DFT results

Formula	Symmetry	Method	Electron density of states mass [m_e]	Effective density of conduction states at 300 K [per cm³]	Distance to the next conduction band [eV]	Hole mass [m_e]	Hole density of states mass [m_e]	Effective density of valence states at 300 K [per cm³]
Cs2ZnSiS4	#70	r2SCAN+rVV10	0.87	2e+19	0.14	1.7	3.2	1.4e+20